Relaxed structures from a DFT study of these cases:
- P on Si's site with added H near the interface of HfO2/SiO2 on Si0.75Ge0.25(001) strained to Si
- P on Si's site near the interface of HfO2/SiO2 on Si0.75Ge0.25(001) strained to Si

They can include metastable forms and reference structures, such as a clean host or a free molecule. Learned potentials proposed many of the starting structures, and made any amorphous part.

A periodic cell (Ge22H5Hf33O130PSi99), relaxed in r2SCAN:
290
Lattice="10.8885 0 0 0 10.8885 0 1.0626 -0.3853 38.1647" pbc="T T T"
O 2.847 2.798 0.079
O 8.315 8.154 0.126
Si 4.058 3.891 0.219
Si 9.484 9.286 0.198
Si 1.607 1.772 0.33
Si 2.022 7.084 0.293
Si 4.09 9.413 0.291
Si 7.219 6.993 0.409
Si 7.515 1.815 0.481
Si 9.158 3.585 0.485
Ge 2.836 0.08 1.547
Si 0.26 8.157 1.483
Si 8.526 0.068 1.636
Si 5.69 2.797 1.585
Si 3.091 5.535 1.647
Ge 5.6 8.192 1.64
Ge 8.325 5.402 1.738
Ge 0.08 2.772 1.772
Si 4.306 1.417 2.926
Ge 1.573 4.234 2.999
Si 9.846 6.803 2.951
Si 1.52 9.536 2.962
Ge 7.034 9.63 2.973
Si 6.925 4.094 3.125
Si 4.352 6.828 3.132
Si 9.778 1.306 3.177
Ge 8.449 8.179 4.327
Si 5.628 0.093 4.351
Si 8.357 2.725 4.425
Ge 2.944 2.765 4.37
Si 2.921 8.24 4.369
Si 0.268 -0.032 4.471
Si 0.228 5.525 4.45
Si 5.685 5.484 4.514
Si 4.275 9.637 5.725
Si 1.589 1.388 5.804
Si 6.992 1.377 5.757
Si 4.292 4.129 5.799
Si 9.748 4.102 5.78
Si 7.121 6.823 5.782
Si 1.59 6.889 5.773
Si 9.746 9.539 5.78
H 4.503 7.045 6.138
Si 5.458 8.002 6.968
Ge 8.291 -0.057 7.149
Ge 5.614 2.712 7.15
Si 2.971 0.075 7.161
Si 11.077 2.718 7.16
Ge 2.892 5.468 7.193
Si 8.434 5.48 7.168
Ge 11.059 8.151 7.175
Si 9.694 1.337 8.515
Ge 6.983 4.145 8.529
Si 6.877 9.413 8.501
Ge 1.584 9.563 8.526
Si 4.296 1.371 8.601
Si 1.52 4.084 8.578
P 4.269 6.775 8.648
Si 9.718 6.805 8.614
Si 5.696 -0.003 9.912
Si 11.024 -0.015 9.906
Ge 8.331 2.696 9.945
Si 2.933 2.772 9.917
Si 8.321 8.189 9.922
Si 11.07 5.435 9.963
Si 5.602 5.461 9.98
Ge 2.936 8.17 10.011
Si 1.531 1.376 11.14
Si 9.678 4.094 11.292
Si 6.971 6.838 11.295
Si 9.671 9.527 11.342
Si 4.386 9.561 11.302
Si 6.98 1.326 11.391
Si 4.278 4.093 11.379
Si 1.532 6.774 11.354
Ge 2.929 0.079 12.513
Ge 11.039 2.644 12.554
Si 2.959 5.518 12.73
Ge 8.301 5.451 12.695
Si 11.067 8.171 12.687
Si 8.323 -0.033 12.797
Si 5.646 2.709 12.768
Ge 5.673 8.182 12.771
Ge 1.54 4.055 13.902
Si 1.621 9.574 13.89
Si 4.264 1.31 14.077
Si 9.751 1.304 14.075
Si 9.713 6.831 14.076
Si 6.959 4.083 14.175
Si 4.222 6.9 14.202
Ge 7.025 9.519 14.365
Si 2.623 2.484 15.242
Si 10.892 5.2 15.238
Si 0.526 0.16 15.314
Si 8.691 2.952 15.332
Si 3.24 8.756 15.367
Si 5.037 10.405 15.411
Si 5.823 5.745 15.462
Si 8.238 7.819 15.636
O 1.552 1.358 15.756
O 9.793 4.089 15.809
O 7.047 6.737 15.899
H 0.769 5.822 16.339
O 3.062 3.283 16.585
O 8.16 2.176 16.67
O 11.169 10.229 16.72
H 5.269 -0.046 16.818
O 2.458 8.637 16.838
O 5.097 5.398 16.881
O 8.891 8.056 17.129
Si 1.258 9.349 17.694
Si 2.587 3.362 18.13
O 6.468 3.543 18.052
Si 7.849 2.703 18.169
O 1.061 3.958 18.234
O 10.021 5.89 18.17
Si 5.304 4.641 18.286
Si 9.775 7.479 18.372
O 11.207 8.231 18.392
O 9.22 3.447 18.66
O 2.677 1.884 18.751
O 3.818 4.203 18.803
Si 10.496 4.47 18.815
O 1.945 10.251 18.85
O 7.435 1.49 19.128
O 5.939 5.568 19.454
Si 2.056 0.743 19.694
O 8.992 7.724 19.799
O 11.444 1.269 20.057
O 6.658 10.061 20.147
Si 7.522 0.537 20.418
O 10.726 4.716 20.386
O 9.118 0.249 20.601
O 2.918 0.556 21.042
Si 6.384 5.18 20.967
Si 10.379 1.024 21.222
O 7.828 4.522 21.234
Si 9.192 7.982 21.392
Hf 5.993 8.791 21.48
O 5.281 4.147 21.597
O 6.382 6.652 21.671
O 10.365 8.943 21.744
O 7.067 1.204 21.809
O 3.247 5.746 21.825
Hf 9.712 4.454 21.994
O 4.141 8.22 22.039
O 10.022 2.408 22.066
O 9.319 6.571 22.244
O 7.854 8.564 22.222
O 2.85 3.129 22.327
O 1.543 7.684 22.314
Si 3.885 4.354 22.353
O 11.031 0.269 22.502
Si 3.008 7.174 22.531
O 5.383 10.27 22.74
Hf 3.145 1.022 22.952
O 11.288 4.804 23.307
Hf 0.687 9.223 23.287
Hf 7.578 6.629 23.497
O 2.578 9.943 23.453
Hf 6.573 0.84 23.699
O 4.899 1.95 23.746
O 1.585 1.802 23.894
O 3.836 4.59 24.011
O 6.466 5 23.978
Hf 10.429 1.528 24.124
O 8.856 4.854 24.112
O 8.403 1.971 24.169
O 3.343 7.197 24.206
O 5.875 7.608 24.198
Hf 1.841 3.817 24.334
Hf 4.432 9.185 24.29
O 11.458 7.818 24.822
Hf 10.426 6.022 24.895
O 8.727 7.444 24.949
O 10.632 10.589 24.897
Hf 5.035 5.913 25.143
O 6.216 10.137 25.054
O 3.712 0.326 25.216
Hf 7.498 3.597 25.172
O 10.996 3.063 25.419
O 1.377 5.469 25.627
O 6.576 1.661 25.708
Hf 4.538 2.189 25.883
O 2.713 3 26.059
O 5.583 4.002 26.088
Hf 2.152 7.306 26.171
O 3.712 8.761 26.192
O 6.696 6.262 26.48
O 3.756 6.013 26.667
O 8.598 9.76 26.683
O 9.787 5.985 26.769
Hf 6.813 -0.256 26.919
Hf 8.295 7.577 26.944
O 1.452 0.764 27.009
O 1.277 9.109 27.029
Hf 10.517 10.408 26.952
O 7.993 3.747 27.063
Hf 3.015 10.463 27.065
O 9.921 1.442 27.192
Hf 0.936 2.704 27.319
O 4.687 0.878 27.512
O 6.49 8.804 27.716
Hf 6.507 4.906 28.05
O 1.941 6.892 28.231
O 9.97 7.936 28.179
O 7.263 1.123 28.351
O 10.387 3.904 28.36
Hf 8.874 2.485 28.536
O 2.239 3.78 28.479
O 4.903 3.657 28.61
Hf 3.376 5.461 28.653
O 8.02 6.163 28.705
Hf 9.953 5.845 28.911
O 5.222 6.377 29.006
O 2.768 9.711 29.026
O 10.616 10.324 29.035
Hf 0.831 8.502 29.138
Hf 5.595 1.871 29.363
O 0.922 1.857 29.505
Hf 5.762 8.316 29.548
O 7.297 3.462 29.56
O 5.408 10.474 29.817
O 3.726 1.497 30.054
O 11.065 6.927 30.272
O 9.276 1.873 30.43
Hf 2.354 2.959 30.36
O 2.904 5.101 30.54
O 7.379 8.191 30.524
Hf 10.897 0.481 30.744
Hf 3.605 10.352 30.678
O 9.535 4.659 30.891
O 4.399 8.459 31.045
O 0.917 9.352 31.045
O 5.847 2.499 31.393
Hf 7.926 3.237 31.552
O 1.944 0.849 31.759
O 1.051 3.679 31.809
Si 10.572 4.496 32.111
Si 7.707 8.395 32.093
O 3.497 3.37 32.231
O 7.071 4.923 32.228
Hf 11.161 7.859 32.3
O 9.876 0.085 32.434
O 2.39 7.202 32.416
O 9.169 7.835 32.361
O 7.458 9.944 32.46
Hf 2.509 5.174 32.619
Si 4.83 2.592 32.67
O 7.8 1.697 32.781
O 11.23 5.804 32.78
O 6.496 7.583 32.911
O 3.209 9.829 32.855
O 4.261 1.107 33.038
Si 8.401 0.237 33.074
Si 2.747 0.467 33.147
O 4.721 5.934 33.097
Hf 4.051 7.942 33.117
O 9.748 3.579 33.208
Si 6.371 5.929 33.246
O 5.442 3.312 33.999
O 11.196 8.713 34.089
O 1.925 0.774 34.466
O 2.435 5.185 34.581
O 8.251 0.054 34.697
O 7.182 5.831 34.659
Si 9.974 3.426 34.87
O 3.411 7.6 34.971
O 11.503 2.879 35.202
O 8.784 2.496 35.407
O 9.634 4.905 35.413
O 9.257 7.461 35.395
O 3.486 2.54 35.475
Si 5.112 2.797 35.529
Si 10.755 8.131 35.521
Si 1.954 1.96 35.583
Si 8.486 6.052 35.616
Si 2.438 6.438 35.602
Si 7.801 1.23 35.709
O 6.19 1.564 35.672
O 11.818 6.968 35.884
O 5.444 3.803 36.772
O 10.814 9.211 36.764
O 1.859 1.279 37.049
O 2.859 5.872 37.069
O 7.878 5.978 37.12
O 8.137 0.76 37.208
H 10.729 3.632 37.334
H 5.814 9.606 37.257
O 4.043 7.93 37.964

A periodic cell (Ge22H5Hf33O130PSi99), relaxed in r2SCAN:
290
Lattice="10.8885 0 0 0 10.8885 0 1.0626 -0.3853 38.1647" pbc="T T T"
O 2.821 2.752 0.075
O 8.287 8.125 0.118
Si 4.032 3.843 0.222
Si 9.456 9.258 0.196
Si 1.574 1.733 0.316
Si 1.973 7.034 0.288
Si 4.046 9.365 0.26
Si 7.175 6.974 0.386
Si 7.484 1.785 0.482
Si 9.12 3.556 0.474
Ge 2.806 0.032 1.515
Si 0.217 8.119 1.494
Si 8.494 0.035 1.634
Si 5.656 2.747 1.607
Si 3.051 5.488 1.633
Ge 5.566 8.173 1.623
Ge 8.261 5.374 1.706
Ge 10.931 2.736 1.75
Si 4.277 1.327 2.92
Si 9.754 6.774 2.938
Ge 1.533 4.189 2.98
Si 1.502 9.507 2.954
Ge 6.998 9.599 2.969
Si 6.893 4.077 3.123
Si 4.316 6.793 3.099
Si 9.748 1.281 3.17
Ge 2.906 2.687 4.314
Si 5.597 0.014 4.387
Si 8.324 2.703 4.418
Si 0.143 5.483 4.388
Ge 8.37 8.148 4.358
Si 2.886 8.181 4.355
Si 5.624 5.454 4.504
Si 0.244 10.826 4.457
Si 4.227 4.051 5.724
Si 1.494 6.834 5.686
Si 1.572 1.349 5.795
Si 6.966 1.361 5.754
Si 9.714 4.079 5.775
Si 7.009 6.799 5.836
Si 4.256 9.513 5.78
Si 9.725 9.519 5.771
Ge 2.785 5.385 7.008
Ge 8.382 0.036 7.139
Ge 5.588 2.715 7.128
Ge 11.054 8.13 7.149
Si 2.964 0.042 7.164
Si 0.204 2.725 7.156
Si 8.408 5.467 7.174
Si 5.707 8.24 7.187
H 3.724 6.291 7.816
Si 9.753 1.385 8.54
Si 1.53 4.093 8.539
Ge 6.974 4.123 8.522
Ge 1.565 9.548 8.511
Si 4.293 1.373 8.59
Si 9.725 6.799 8.604
Si 7.054 9.576 8.563
P 4.954 7.431 9.184
Si 5.703 0.046 9.936
Si 11.063 0.002 9.916
Si 2.955 2.809 9.893
Si 11.104 5.447 9.942
Ge 8.358 2.723 9.954
Si 5.714 5.481 10.018
Si 8.382 8.195 9.952
Ge 2.949 8.256 10.036
Si 1.579 1.406 11.142
Si 9.713 4.131 11.3
Si 1.575 6.787 11.335
Si 7.06 6.834 11.348
Si 4.392 9.622 11.336
Si 7.012 1.358 11.405
Si 4.314 4.128 11.36
Si 9.722 9.546 11.362
Ge 11.065 2.662 12.542
Ge 2.994 0.176 12.559
Si 2.995 5.539 12.725
Si 11.134 8.194 12.695
Si 8.354 -0.015 12.805
Si 5.688 2.76 12.775
Ge 8.411 5.5 12.758
Ge 5.703 8.201 12.758
Ge 1.573 4.068 13.885
Si 1.679 9.622 13.882
Si 9.786 1.329 14.075
Si 4.326 1.378 14.129
Si 9.814 6.87 14.138
Si 7.019 4.121 14.179
Si 4.259 6.926 14.201
Ge 7.053 9.531 14.36
Si 0.565 0.185 15.31
Si 2.653 2.52 15.255
Si 8.735 2.977 15.341
Si 10.964 5.208 15.274
Si 3.277 8.786 15.367
Si 5.08 10.433 15.423
Si 5.863 5.77 15.461
Si 8.275 7.848 15.646
O 1.59 1.38 15.762
O 9.847 4.103 15.826
O 7.089 6.759 15.902
H 0.871 5.77 16.384
O 3.049 3.341 16.597
O 8.196 2.198 16.676
O 11.195 10.25 16.713
H 5.329 -0.042 16.835
O 2.482 8.654 16.832
O 5.13 5.419 16.878
O 8.903 8.098 17.148
Si 1.282 9.368 17.687
Si 2.594 3.396 18.145
O 6.474 3.547 18.051
Si 7.863 2.72 18.171
O 10.038 5.918 18.164
O 1.068 3.979 18.27
Si 5.321 4.657 18.282
Si 9.794 7.508 18.377
O 11.228 8.257 18.395
O 9.222 3.48 18.674
O 2.694 1.913 18.757
O 3.833 4.234 18.808
Si 10.5 4.501 18.826
O 1.971 10.274 18.838
O 7.455 1.502 19.128
O 5.962 5.578 19.452
Si 2.072 0.763 19.688
O 9.009 7.738 19.806
O 0.567 1.278 20.049
O 6.668 10.07 20.143
Si 7.534 0.545 20.415
O 10.718 4.757 20.396
O 9.129 0.255 20.603
O 2.93 0.569 21.038
Si 6.384 5.187 20.969
Si 10.393 1.031 21.216
O 7.825 4.528 21.249
Si 9.192 7.989 21.401
Hf 5.994 8.799 21.471
O 5.276 4.155 21.591
O 6.378 6.659 21.674
O 7.074 1.209 21.806
O 3.243 5.753 21.822
O 10.357 8.956 21.762
Hf 9.709 4.46 21.999
O 4.144 8.225 22.044
O 10.03 2.414 22.061
O 7.848 8.569 22.222
O 2.844 3.136 22.324
Si 3.88 4.36 22.348
O 9.317 6.579 22.253
O 1.544 7.695 22.309
O 11.051 0.28 22.495
Si 3.007 7.18 22.529
O 5.387 10.272 22.735
Hf 3.143 1.029 22.949
O 11.287 4.81 23.311
Hf 0.69 9.231 23.29
Hf 7.573 6.632 23.498
O 2.582 9.95 23.45
Hf 6.573 0.844 23.694
O 4.897 1.952 23.743
O 1.587 1.809 23.898
O 3.833 4.594 24.006
O 6.462 5.001 23.978
Hf 10.43 1.534 24.117
O 8.853 4.858 24.114
O 8.403 1.976 24.164
O 3.338 7.2 24.205
O 5.872 7.608 24.206
Hf 1.84 3.823 24.335
Hf 4.433 9.187 24.285
O 11.456 7.821 24.821
Hf 10.422 6.027 24.895
O 10.627 10.594 24.89
O 8.722 7.446 24.952
O 6.215 10.139 25.048
Hf 5.031 5.914 25.142
O 3.711 0.329 25.218
Hf 7.495 3.599 25.171
O 10.991 3.066 25.417
O 1.372 5.472 25.63
O 6.574 1.662 25.705
Hf 4.535 2.189 25.881
O 2.71 3.003 26.059
O 5.58 4.002 26.087
Hf 2.149 7.308 26.169
O 3.708 8.764 26.188
O 6.692 6.259 26.481
O 3.751 6.013 26.666
O 8.594 9.758 26.682
O 9.78 5.983 26.768
Hf 6.81 -0.257 26.914
Hf 8.288 7.575 26.945
Hf 10.513 10.409 26.945
O 1.446 0.764 27.003
O 1.271 9.109 27.026
O 7.987 3.745 27.064
Hf 3.011 10.464 27.062
O 9.914 1.441 27.187
Hf 0.928 2.703 27.313
O 4.684 0.877 27.511
O 6.483 8.803 27.712
Hf 6.499 4.902 28.048
O 1.937 6.893 28.229
O 9.962 7.931 28.18
O 7.257 1.118 28.348
O 10.379 3.9 28.358
Hf 8.866 2.481 28.533
O 2.229 3.777 28.475
O 4.893 3.653 28.606
Hf 3.368 5.457 28.648
O 8.011 6.158 28.706
Hf 9.943 5.839 28.909
O 5.212 6.373 29.004
O 2.759 9.708 29.024
O 10.608 10.321 29.028
Hf 0.822 8.497 29.134
Hf 5.587 1.866 29.358
O 0.91 1.852 29.5
Hf 5.75 8.313 29.542
O 7.285 3.452 29.557
O 5.399 10.469 29.815
O 3.716 1.493 30.048
O 11.058 6.92 30.27
O 9.264 1.866 30.428
Hf 2.342 2.952 30.353
O 2.892 5.096 30.534
O 7.368 8.187 30.517
Hf 10.885 0.474 30.738
Hf 3.596 10.348 30.675
O 9.521 4.651 30.889
O 4.387 8.454 31.043
O 0.901 9.345 31.042
O 5.835 2.487 31.391
Hf 7.913 3.226 31.547
O 1.933 0.84 31.75
O 1.036 3.671 31.804
Si 10.558 4.487 32.108
Si 7.692 8.386 32.087
O 3.484 3.361 32.224
O 7.05 4.912 32.211
Hf 11.144 7.852 32.294
O 9.864 0.074 32.428
O 2.372 7.196 32.412
O 9.152 7.824 32.356
O 7.443 9.934 32.458
Hf 2.494 5.166 32.608
Si 4.815 2.583 32.665
O 7.788 1.687 32.781
O 11.214 5.796 32.776
O 6.478 7.573 32.9
O 3.193 9.819 32.854
O 4.245 1.097 33.033
Si 8.39 0.226 33.07
Si 2.731 0.458 33.14
O 4.701 5.924 33.084
Hf 4.032 7.933 33.113
O 9.732 3.569 33.204
Si 6.35 5.92 33.227
O 5.422 3.302 33.999
O 11.177 8.706 34.084
O 1.901 0.765 34.453
O 2.416 5.163 34.57
O 7.162 5.816 34.639
O 8.243 0.039 34.693
Si 9.952 3.414 34.867
O 3.394 7.575 34.97
O 11.482 2.868 35.2
O 8.763 2.482 35.406
O 9.61 4.892 35.411
O 9.236 7.449 35.383
O 3.465 2.523 35.473
Si 5.092 2.775 35.524
Si 10.735 8.117 35.512
Si 1.931 1.946 35.573
Si 8.462 6.042 35.598
Si 2.413 6.414 35.592
Si 7.781 1.213 35.702
O 6.168 1.539 35.653
O 11.796 6.95 35.87
O 5.428 3.763 36.781
O 10.792 9.188 36.764
O 1.832 1.251 37.033
O 2.811 5.83 37.061
O 7.834 5.973 37.094
O 8.1 0.744 37.206
H 5.763 9.544 37.215
H 10.683 3.602 37.321
O 3.997 7.876 37.959

A periodic cell (Ge22H5Hf33O130PSi99, charge +1, net moment 1 μB), relaxed in r2SCAN:
290
Lattice="10.8885 0 0 0 10.8885 0 1.0626 -0.3853 38.1647" pbc="T T T"
O 2.844 2.771 0.105
Si 4.051 3.868 0.214
O 8.317 8.145 0.152
Si 9.482 9.28 0.189
Si 1.591 1.757 0.32
Si 2.006 7.059 0.274
Si 4.076 9.397 0.261
Si 7.21 6.987 0.393
Si 7.507 1.811 0.471
Si 9.147 3.583 0.473
Ge 2.826 0.057 1.529
Si 0.257 8.148 1.486
Si 8.52 0.064 1.629
Si 5.683 2.781 1.603
Si 3.07 5.512 1.633
Ge 5.593 8.195 1.624
Ge 8.307 5.394 1.733
Ge 0.064 2.765 1.764
Si 4.301 1.367 2.916
Si 9.828 6.793 2.939
Ge 1.563 4.214 2.988
Si 1.518 9.533 2.963
Ge 7.029 9.622 2.958
Si 6.917 4.099 3.13
Si 4.336 6.817 3.094
Si 9.764 1.305 3.172
Ge 2.935 2.721 4.338
Ge 8.425 8.166 4.326
Si 5.621 0.047 4.373
Si 8.344 2.724 4.431
Si 0.204 5.507 4.436
Si 2.914 8.211 4.361
Si 0.256 -0.033 4.469
Si 5.647 5.489 4.504
Si 1.542 6.896 5.748
Si 1.585 1.379 5.799
Si 6.97 1.381 5.754
Si 4.258 4.093 5.752
Si 9.73 4.107 5.782
Si 7.063 6.846 5.791
Si 9.736 9.532 5.766
Si 4.262 9.575 5.767
Ge 8.344 0.006 7.136
Ge 2.833 5.438 7.108
Si 5.697 8.252 7.123
Si 2.949 0.056 7.177
Si 0.209 2.743 7.16
Ge 5.608 2.731 7.16
Si 8.403 5.483 7.179
Ge 11.056 8.178 7.186
H 5.471 5.663 7.422
P 4.604 6.538 8.251
Si 9.755 1.348 8.525
Si 4.292 1.373 8.59
Si 1.526 4.108 8.588
Ge 7.036 4.09 8.558
Si 9.723 6.803 8.601
Ge 1.606 9.54 8.557
Si 7.003 9.55 8.594
Si 11.052 -0.017 9.923
Si 2.948 2.791 9.914
Ge 3.043 8.082 9.877
Si 5.674 0.033 9.96
Ge 8.388 2.664 9.975
Si 5.68 5.431 10.002
Si 11.088 5.465 9.977
Si 8.364 8.186 9.954
Si 1.547 1.393 11.14
Si 9.703 4.11 11.298
Si 1.583 6.833 11.312
Si 6.979 6.858 11.314
Si 4.349 9.525 11.265
Si 6.998 1.337 11.413
Si 4.282 4.12 11.382
Si 9.694 9.545 11.365
Ge 2.943 0.086 12.514
Ge 11.06 2.66 12.574
Si 2.955 5.548 12.723
Ge 8.317 5.46 12.712
Si 11.095 8.177 12.688
Si 8.33 -0.029 12.819
Si 5.657 2.734 12.774
Ge 5.67 8.213 12.777
Ge 1.56 4.078 13.909
Si 1.634 9.588 13.888
Si 4.275 1.321 14.071
Si 9.764 1.314 14.077
Si 9.735 6.845 14.078
Si 6.97 4.095 14.183
Si 4.228 6.915 14.199
Ge 7.032 9.527 14.379
Si 2.636 2.5 15.25
Si 0.537 0.169 15.323
Si 8.702 2.957 15.345
Si 10.905 5.212 15.254
Si 3.249 8.771 15.375
Si 5.048 10.427 15.42
Si 5.824 5.755 15.473
Si 8.25 7.824 15.646
O 1.559 1.373 15.744
O 9.805 4.097 15.802
O 7.058 6.742 15.886
H 0.783 5.834 16.352
O 3.072 3.29 16.591
O 8.169 2.175 16.671
O 11.182 10.233 16.718
H 5.283 -0.014 16.822
O 2.463 8.642 16.835
O 5.096 5.415 16.884
O 8.902 8.06 17.13
Si 1.266 9.352 17.704
O 6.472 3.553 18.02
Si 2.59 3.367 18.14
Si 7.848 2.709 18.174
O 1.064 3.963 18.228
O 10.029 5.892 18.16
Si 5.309 4.647 18.289
Si 9.782 7.479 18.381
O 11.214 8.232 18.387
O 9.223 3.454 18.649
O 2.679 1.886 18.749
O 3.824 4.209 18.803
Si 10.5 4.474 18.821
O 1.955 10.257 18.846
O 7.421 1.502 19.13
O 5.952 5.567 19.451
Si 2.061 0.748 19.702
O 8.993 7.723 19.796
O 0.559 1.27 20.054
O 6.656 10.064 20.141
Si 7.519 0.539 20.417
O 10.728 4.721 20.386
O 9.118 0.257 20.581
O 2.925 0.557 21.043
Si 6.387 5.182 20.971
Si 10.376 1.026 21.217
O 7.831 4.52 21.228
Si 9.191 7.984 21.393
Hf 5.992 8.796 21.482
O 5.282 4.149 21.592
O 6.385 6.656 21.668
O 10.369 8.944 21.729
O 7.07 1.202 21.81
O 3.247 5.745 21.82
Hf 9.711 4.455 21.999
O 4.141 8.219 22.032
O 10.02 2.41 22.058
O 9.316 6.573 22.242
O 7.855 8.57 22.219
O 2.852 3.127 22.324
O 1.543 7.684 22.307
Si 3.886 4.354 22.351
O 11.023 0.268 22.497
Si 3.008 7.173 22.526
O 5.379 10.274 22.739
Hf 3.147 1.023 22.958
O 11.289 4.806 23.304
Hf 0.686 9.221 23.281
O 2.575 9.943 23.449
Hf 7.577 6.633 23.498
Hf 6.573 0.84 23.702
O 4.9 1.953 23.748
O 1.582 1.802 23.889
O 3.835 4.591 24.008
O 6.465 5.002 23.975
Hf 10.427 1.527 24.121
O 8.855 4.854 24.107
O 8.401 1.973 24.166
O 3.341 7.198 24.202
O 5.873 7.61 24.195
Hf 1.841 3.817 24.331
Hf 4.429 9.184 24.288
O 11.456 7.816 24.816
Hf 10.425 6.021 24.895
O 8.727 7.444 24.948
O 10.63 10.589 24.893
Hf 5.033 5.914 25.14
O 6.212 10.137 25.053
O 3.708 0.328 25.212
Hf 7.496 3.597 25.171
O 10.993 3.065 25.415
O 1.375 5.468 25.626
O 6.576 1.66 25.709
Hf 4.537 2.191 25.883
O 2.71 2.999 26.056
O 5.581 4.003 26.086
Hf 2.149 7.306 26.166
O 3.708 8.762 26.189
O 6.694 6.261 26.478
O 3.753 6.013 26.665
O 8.595 9.757 26.681
O 9.783 5.981 26.768
Hf 6.811 -0.259 26.918
Hf 8.291 7.575 26.943
Hf 10.513 10.408 26.946
O 1.447 0.765 27.007
O 1.272 9.107 27.025
O 7.989 3.745 27.064
Hf 3.011 10.464 27.06
O 9.916 1.442 27.187
Hf 0.93 2.704 27.311
O 4.682 0.876 27.511
O 6.489 8.799 27.715
Hf 6.501 4.904 28.046
O 1.933 6.888 28.227
O 9.966 7.931 28.178
O 7.258 1.118 28.351
O 10.382 3.9 28.361
Hf 8.868 2.482 28.532
O 2.233 3.776 28.476
O 4.896 3.65 28.605
Hf 3.369 5.458 28.645
O 8.015 6.158 28.705
Hf 9.947 5.841 28.905
O 5.215 6.372 29.005
O 2.761 9.705 29.02
O 10.611 10.321 29.031
Hf 0.826 8.499 29.131
Hf 5.589 1.866 29.357
O 0.915 1.853 29.507
Hf 5.759 8.311 29.544
O 7.288 3.455 29.559
O 5.398 10.464 29.813
O 3.722 1.491 30.057
O 11.057 6.927 30.274
O 9.266 1.867 30.431
Hf 2.349 2.953 30.354
O 2.896 5.1 30.536
O 7.375 8.19 30.525
Hf 10.89 0.477 30.738
Hf 3.595 10.345 30.671
O 9.526 4.652 30.894
O 4.393 8.452 31.046
O 0.916 9.349 31.042
O 5.844 2.488 31.395
Hf 7.919 3.228 31.544
O 1.939 0.844 31.761
O 1.046 3.676 31.807
Si 10.567 4.491 32.108
Si 7.7 8.394 32.093
O 3.493 3.368 32.227
O 7.066 4.914 32.23
Hf 11.152 7.854 32.285
O 9.873 0.078 32.434
O 2.381 7.2 32.416
O 9.161 7.835 32.369
O 7.448 9.942 32.466
Hf 2.502 5.172 32.604
Si 4.823 2.588 32.666
O 7.799 1.698 32.795
O 11.222 5.801 32.779
O 6.489 7.579 32.91
O 3.207 9.826 32.859
Si 8.399 0.234 33.072
Si 2.742 0.463 33.145
O 4.253 1.11 33.056
O 4.713 5.929 33.095
Hf 4.045 7.939 33.106
O 9.749 3.573 33.212
Si 6.362 5.926 33.237
O 5.431 3.311 34.001
O 11.197 8.705 34.087
O 1.918 0.77 34.466
O 2.42 5.172 34.574
O 8.255 0.048 34.7
O 7.173 5.828 34.657
Si 9.968 3.423 34.866
O 3.406 7.59 34.974
O 11.494 2.876 35.218
O 8.781 2.495 35.424
O 9.628 4.9 35.42
O 9.252 7.459 35.406
O 3.478 2.535 35.497
Si 5.104 2.787 35.52
Si 10.754 8.123 35.51
Si 1.944 1.956 35.576
Si 8.48 6.048 35.602
Si 2.428 6.427 35.584
Si 7.795 1.227 35.699
O 6.183 1.556 35.67
O 11.814 6.964 35.898
O 5.439 3.781 36.781
O 10.808 9.204 36.764
O 1.846 1.27 37.049
O 2.842 5.848 37.06
O 7.87 5.976 37.114
O 8.113 0.759 37.211
H 5.793 9.592 37.227
H 10.723 3.654 37.335
O 4.038 7.9 37.963
